DFT results

Task: estimate the OFR2 result for In4Bi in P-3m1.
Answer: N(E) within ~0.2 eV of E_F 0.433 states/eV per atom

Q: What does r2SCAN meta-GGA give for TiHf₃CN₃ in I4mm?
A: The resistivity ρ at 300 K is 20.5 μΩ-cm.

Task: estimate the PET-OMAD-S (machine-learned potential) result for Ta4Au in I4/m (+2% biaxial strain in the (110) plane).
Answer: cell volume per atom 17.8 Å^3/atom

Task: estimate the DFT (PBEsol) result for alpha-AlAgO₂ (uniaxial strain ε = -1.5% along [1-100]).
Answer: E_strained − E_unstrained 2.303 meV/atom and uniaxial stress (tension positive) -4.222 GPa

Task: estimate the r2SCAN meta-GGA result for HgBaAsH in P4/nmm.
Answer: cell volume per atom 23.1 Å^3/atom

Q: What does MS2 give for ZnScCd₂ in F-43m?
A: The N(E) within ~0.2 eV of E_F is 0.343 states/eV per atom and the avg. Fermi velocity v_F is 7.395 10⁵ m/s.

Q: What does r²SCAN+D3(BJ)-ATM give for GaAlNAs in P3m1 (at 9 GPa)?
A: The N(E) within ~0.2 eV of E_F is 0.105 states/eV per atom, the ħω_p (directional average) is 2.428 eV, the basal-plane Drude plasma energy ħω_p is 2.627 eV, the unscreened plasma frequency along c is 1.971 eV, the ρ × λ (directional average) is 48.10 10⁻¹⁶ Ω m² and the (ρλ)_ab is 38.98 10⁻¹⁶ Ω m².

Task: estimate the PBEsol+DMFT result for A15-type V₃Ge ([001], [110] shear strain component = +2.4%).
Answer: largest screened d-shell local moment in the paramagnetic phase 0.321 μ_B, largest equal-time local magnetic moment of any d shell 1.889 μ_B and quasiparticle mass enhancement 1.328

Q: What does DFT (PBEsol) give for Zn₂Pd₂La₄BC in I4/mmm?
A: The N(E) within ~0.2 eV of E_F is 0.667 states/eV per atom.

Q: What does DFT (PBEsol) give for GaCu₂Zr in Fm-3m?
A: The B_0 is 144 GPa.

Q: What does DFT (PBEsol) give for NiSrSi in P4/nmm (biaxially strained by -1% in the (001) plane) (remark: without LO-TO splitting)?
A: The highest Γ-point phonon frequency is 365 cm^-1.

Q: What does PET-OMat-S (machine-learned potential) give for Mo₃Ti₃N₄ in P4mm?
A: The cell volume per atom is 11.1 Å^3/atom.

Q: What does evGW0@PBEsol give for Zr₃SSe₅ in P31m?
A: The calculated VBM–CBM gap is 1.31 eV.

Q: What does DFT-LDA give for Y₂Sm₃Mg in P4/mmm?
A: The calculated VBM–CBM gap is 0.00 eV.

Task: estimate the WC result for TaAu2Cu in P4mm.
Answer: N(E) within ~0.2 eV of E_F 0.622 states/eV per atom

Task: estimate the r2SCAN meta-GGA result for ordered Ta₀.₅Nb₀.₅Al₂ in F-43m.
Answer: N(E) within ~0.2 eV of E_F 0.620 states/eV per atom, ħω_p (directional average) 5.142 eV and ρ × λ (directional average) 10.49 10⁻¹⁶ Ω m²